A primary knock-on aluminum atom in alumina (corundum structure, bonded to 6 O, 190-atom cell at 0 K) was studied in r2SCAN molecular dynamics (remark: this method missed its lab check in oxides), where its ⟨Ed⟩ for any residual damage over 6 randomly chosen directions equals 51.2 eV, its lowest threshold displacement energy for any lasting damage, of 12 directions tried equals 15.0 eV, its average Ed for Frenkel-pair formation, not necessarily of the PKA, over 6 random directions equals 51.2 eV and its lowest TDE for a Frenkel defect, not necessarily of the recoiling atom, of 12 directions sampled equals 16.4 eV.